Calculations on a freestanding sheet of Bi$_{2}$Sb$_{4}$Se$_{9}$ with PET-MAD-S 1.6 (machine-learned potential) (remark: doubtful: the cell and its end members may not have kept one structure) yield an enthalpy of mixing from the two-dimensional end members Bi$_{2}$Se$_{3}$ and Sb$_{2}$Se$_{3}$ of the same structure type of -3.214 meV per atom.